Calculated properties

Formula & Space group & Method & Mean distance from V to its 10 nearest neighbours [Å] \\
\hline
Ta$_5$VSe$_4$ & Cmmm, No. 65 & r2SCAN+rVV10 & 2.792 \\